Formula & Space group & System & Theory & Remark & Result \\
\hline
Hf$_7$Ti$_5$N$_{16}$ & #6 & - & PET-OMAD-S+D3(BJ) (machine-learned potential) & doubtful: the cell and its end members may not have kept one structure & energy relative to the composition-weighted average of Hf$_3$N$_4$ and Ti$_3$N$_4$ in their Pnma forms 28.30 meV per atom \\
TaMoC$_2$ & #143 & - & DFT-HSE06 & - & density of electronic states g(E) within roughly 0.4 eV on either side of the Fermi level 0.230 states/eV per atom \\
FeB-type TiSi & Pnma & (110) surface, 9.5 Å film & vdW-DF-cx & doubtful: it includes the strain energy of another functional's geometry & surface formation energy 2.23 J m-2 \\
MgHf$_2$Pd$_9$ & #123 & neutral Va$_{\mathrm{Pd}}$ (site 3 of 4), 24-atom host supercell, chemical potentials taken from the elemental phases & DFT-HSE06 & doubtful: it includes the strain energy of another functional's geometry & defect formation enthalpy ΔH$_f$ 2.25 eV \\
ZnIn$_3$AsSe$_4$ & #1 & Hf$_{\mathrm{In}}$ (site 2 of 3), 1 in every 12 substituted & DFT-r2SCAN & - & lattice constant a 5.894 angstrom; cell parameter along the b axis 7.147 angstrom; lattice parameter c 7.233 angstrom; ⟨d$_{NN}$⟩ (dopant site, 4-fold coordination) 2.560 angstrom; lattice volume change on a per-atom basis 0.684 % \\
LaYO$_3$ & #148 & - & DFT-PBEsol & - & E$_{form}$ -3.50 eV per atom \\
LaAuAs & P3m1 & (11-20) surface, 11.0 Å film & DFT-PBEsol & - & surface formation energy 0.97 J m-2 \\
Sr2MgAg & Fm-3m & Pb substituting for Mg, 1 in 8 & DFT-HSE06 & - & ΔE$_{sub}$ -1.68 eV \\
MgScIrPt & #99 & - & DFT-HSE06 & - & density of electronic states g(E) within roughly 0.4 eV on either side of the Fermi level 0.184 states/eV per atom \\
Mg$_2$Hg$_2$ZnS$_5$ & #8 & I$_{\mathrm{S}}$ (next to 2 Hg, 1 Mg and 1 Zn), 1 in every 15 substituted & DFT-HSE06 & - & calculated largest eigenvalue gap in the neighborhood of the Fermi level 2.002 eV; calculated energy of the lowest unoccupied state relative to the highest occupied state 0.000 eV \\
Sc$_2$PS & #59 & - & DFT-r2SCAN & - & lattice constant a 3.722 angstrom; cell parameter along the b axis 5.257 angstrom; lattice parameter c 7.478 angstrom; density 3.471 g/cm³; average nearest-neighbor distance 2.598 angstrom; mean bond length at the S site for 6-fold coordination 2.666 angstrom \\
KMgAgS$_2$ & #13 & neutral O$_{\mathrm{i}}$, 40 atoms/cell & DFT-HSE06 & - & largest displacement magnitude among host-lattice atoms 0.657 angstrom \\